First-principles data

We ran r2SCAN on Ni2SbTe3 in C2/m and found that its mean atomic volume is 23 Å^3/atom.
We ran r2SCAN+U on BaFe(PO4)(OH) in P2_12_12_1 and found that its energy offset ΔE to the next same-spin valence band is 0.00 eV.
We ran r2SCAN+U+rVV10 on BaCa2MnCl8 in P2/m and found that its E_VBM − E_VBM(opposite spin) is 0.60 eV and its conduction band edge splitting ΔE_c between spin channels is 0.03 eV.
When TaSe in R-3m is calculated with r2SCAN+rVV10, the density of states at the Fermi level is 0.34 per eV per atom.
We ran r2SCAN on YScO2S in P2_1/m and found that its elastic constant C11 is 108 GPa, its elastic constant C12 is 40.1 GPa, its elastic constant C13 is 67.8 GPa, its elastic constant C22 is 198 GPa, its elastic constant C23 is 72.6 GPa and its elastic constant C33 is 223 GPa.
When BaAg2ThI8 in P-1 is calculated with r2SCAN+rVV10, the mean atomic volume is 42 Å^3/atom.
When TaNb3N in P2/m is calculated with r2SCAN, the product of resistivity and electron mean free path along the least favourable axis is 16.4 ×10⁻¹⁶ Ω m².
We ran r2SCAN on SrAg3Sn in Cm and found that its ΔH_f is -0.2 eV atom⁻¹.
When Sc2MgTiO in P4/mmm is calculated with r2SCAN, the L* is 73, the a* value is 3, the CIE 1976 b* coordinate is -2 and the metric chroma C*_ab is 4.
When FrCu(SO4)2 in P-1 is calculated with r2SCAN with spin–orbit coupling, the valence-band spin-splitting energy is 0.00 meV, the valence-band spin-splitting coefficient α is 0.00 eV Å, the magnitude of the conduction-band spin splitting is 0.00 meV and the CB spin-splitting coefficient α is 0.00 eV Å.
When YMgAg2 in P6_3/mmc is calculated with r2SCAN, the first-neighbor distance r(Mg–Ag) is 2.84 angstrom and the first-neighbor distance r(Y–Ag) is 3.02 angstrom.
We ran r2SCAN on BiPdPtO6 in P-31c and found that its ω_p is 2.39 eV, its rms Fermi velocity ⟨v_F²⟩^(1/2) is 3.50 ×10⁵ m/s, its λ × ρ_0 is 32.6 ×10⁻¹⁶ Ω m², its minimum plasma energy ħω_p is 1.89 eV, its plasma frequency along the direction where it is highest is 3.15 eV and its ρ_0λ along the best axis is 19.9 ×10⁻¹⁶ Ω m².
When UCl3·6H2O in P2/c is calculated with r2SCAN+rVV10, the first-neighbor distance r(O–H) is 0.97 angstrom, the first-neighbor distance r(H–Cl) is 2.11 angstrom and the first-neighbor distance r(U–O) is 2.46 angstrom.
When CsK2CeBr8 in P2/m is calculated with r2SCAN+rVV10, the interband ε_2 at 0.5 eV is 0.14, the interband ε_2 at 0.75 eV is 0.05, the interband ε_2 at 1 eV is 0.02, the interband ε_2 at 1.25 eV is 0.01, the interband ε_2 at 1.5 eV is 0.04 and the interband ε_2 at 2 eV is 1.9.
When PuNb2O8 in C2/m is calculated with r2SCAN+U, the E_VBM − E_VBM(opposite spin) is 0.21 eV and the conduction band edge splitting ΔE_c between spin channels is 0.38 eV.
We ran r2SCAN on La5Cu2Au5 in C2/m and found that its L* is 81, its a* value is 0.00, its CIE 1976 b* coordinate is 15 and its metric chroma C*_ab is 15.
We ran r2SCAN+rVV10 on CsSrGaS3 in Cmcm and found that its E(VB) − E(VB−1) is 0.00 eV.
When Mg6AgZn2 in P-3m1 is calculated with r2SCAN, the mean atomic volume is 19 Å^3/atom.
When SrSn3Se4 in Cmmm is calculated with r2SCAN+rVV10, the compression modulus is 53 GPa.
We ran r2SCAN shifted to the HSE06 gap on Bi2Ga2Al2O9 in Pbam and found that its E_onset (direct absorption, α = 1/μm) is 4.91 eV, its computed absorption threshold measured from the band-gap energy is 0.58 eV, its E_onset (direct absorption, α = 10/μm) is 5.44 eV, its absorption coefficient at 589 nm from direct transitions is 0.00 per μm and its maximum theoretical PV efficiency for a 0.5-micrometer-thick absorber (direct absorption only) is 0.0 %.
When Bi-2223 (Sr2Ca2Bi2Cu3O10) is calculated with r2SCAN, the ΔH_f is -1.9 eV atom⁻¹.
We ran r2SCAN on K2Ga4O7 in P-31m and found that its ΔH_f is -2.1 eV atom⁻¹.
We ran r2SCAN on Sr2Pd4Ge3Bi in P-4m2 and found that its number of electrons in occupied 4d states per Pd atom is 9.4, its occupied Pd 4d band centre relative to E_F is -3.35 eV, its number of electrons in occupied 4s states per Ge atom is 1.6, its occupied Ge 4s band centre relative to E_F is -8.62 eV, its number of electrons in occupied 4p states per Ge atom is 3.0 and its occupied Ge 4p band centre relative to E_F is -3.00 eV.
When BaAuSi in P-6m2 is calculated with r2SCAN, the ΔH_f is -0.7 eV atom⁻¹.
When Ca2MgSbN in P4/mmm is calculated with r2SCAN, the interband ε_2 at 3 eV is 8.3 and the interband ε_2 at 5 eV is 12.
We ran r2SCAN+rVV10 shifted to the HSE06 gap on C16H9ClO4 in P-1 and found that its long-wavelength refractive index is 1.88, its high-frequency dielectric constant is 3.52, its n(589 nm) is 1.96, its long-wavelength birefringence is 0.474, its birefringence Δn at 589 nm is 0.577 and its Abbe number V_d is 14.
We ran HSE06 on Li2VF4 in Imma and found that its computed lowest direct bandgap is 4.56 eV.
When La2PdAuGe2 in P-6m2 is calculated with r2SCAN, the ΔH_f is -1.0 eV atom⁻¹.
We ran r2SCAN on Y2Pt5Ga4 in Fmmm and found that its small-sphere absorption in water over the 400–700 nm range is 20 μm²/μm³ and its small-sphere absorption in water over the 700–1350 nm range is 5.5 μm²/μm³.
We ran r2SCAN shifted to the HSE06 gap on CsPtCuH6 in P312 and found that its computed absorption threshold measured from the band-gap energy is 0.39 eV, its E_onset (direct absorption, α = 10/μm) is 2.84 eV, its absorption coefficient at 589 nm from direct transitions is 0.00 per μm and its maximum theoretical PV efficiency for a 0.5-micrometer-thick absorber (direct absorption only) is 5.9 %.
We ran r2SCAN on AgRhF4 in C2/c and found that its hole effective mass m_h* at 8° from [100] is 2.2 m₀, its effective mass of holes at 8° to the ab-plane normal is 6.8 m₀ and its hole effective mass along the b axis is 13 m₀.
When La3Au2In9 in Immm is calculated with r2SCAN, the product of resistivity and electron mean free path along the least favourable axis is 35.2 ×10⁻¹⁶ Ω m².